Simulation summary

1. NbW2S5Te [Cm], sheet, 2 layers: HSE06+D3(BJ) (remark: doubtful) work function φ 5.46 eV
2. C15 TaV2 [Fd-3m], Co_V center, 1-in-16 replacement: r2SCAN lattice parameter along the a axis 7.076 Å, ⟨dNN⟩ (dopant site, 6-fold coordination) 2.471 Å, lattice volume change on a per-atom basis -1.088 %
3. Ag2 Al1 Cu1 Sc4 [R-3m], neutral Ag_Sc center (8-fold site), 32-atom host supercell: r2SCAN mean outward NN displacement Δr around the defect -0.018 Å, largest displacement of a host atom 0.223 Å
4. Al1 Nb1 Ni2 [P6_3/mmc], (10-10) face, 10.4 Å thick layer: r2SCAN E_surf 3.03 J m-2
5. anatase titania, Br_O center, 1-in-20 replacement: PBEsol theoretical largest Eg near the Fermi energy 2.052 eV, theoretical occupied-unoccupied gap 0.000 eV [experiment: undoped TiO2 (anatase, I41/amd): band gap = 3.3 eV (298 K, stated as direct)]
6. AgAlO2 [Pna21], (100) surface, 8.0 Å film: HSE06 CBM depth below vacuum 3.95 eV
7. Cr3Si-type V3Pt, Cu_Pt center, 1-in-8 replacement: HSE06 density of states within about 0.4 eV of the Fermi energy 0.808 states/eV per atom
8. Bi1 In3 Se1 [P2_1/m], (001) face, 9.6 Å thick layer: LDA work function φ 4.25 eV
9. Bi1 O6 Pb1 Sb1 [P312]: PBEsol ΔHf -1.24 eV per atom
10. F4 Mn1 Zn1 [P2_1/c], (010) face, 4.8 Å thick layer: PBEsol+SOC (remark: not the ground state; doubtful: it includes the strain energy of another functional's geometry) E_surf 0.49 J m-2
11. Ca1 Pt4 Sn2 Y1 [P-6m2], neutral V_Sn center, 32-atom host supercell: HSE06 density of states within about 0.4 eV of the Fermi energy 0.397 states/eV per atom
12. Ge5 Sn1 [C222_1], Ga_Ge center (site 2 of 4), 1-in-20 replacement: LDA density of states within about 0.4 eV of the Fermi energy 0.147 states/eV per atom
13. C1 Ge5 Si2 [Pm], neutral V_C center, 32 atoms per supercell, pure elements as reference: PBEsol defect formation enthalpy ΔHf -1.06 eV
14. Ir1 Nb4 Ru5 [P-1], (100) face, 8.9 Å thick layer: HSE06 theoretical band gap 0.00 eV
15. Hf1 O6 Pb1 Sc2 [R3], Mg_Sc center (site 2 of 2), 1-in-8 replacement: DD-RSH-CAM theoretical largest Eg near the Fermi energy 2.899 eV, theoretical occupied-unoccupied gap 1.798 eV, total spin magnetic moment of the cell 1 Bohr magnetons, maximum local spin moment 0.204 Bohr magnetons
16. tin arsenide (SnAs) [R3m], two-dimensional crystal, 1-layer: PBEsol+D3 theoretical band gap 1.25 eV